Simulation summary

* Cu3AsS4 in P-43m, Pb(As) center, 1 in 4: vdW-DF-cx density of states within about 0.4 eV of the Fermi level 0.400 states/eV per atom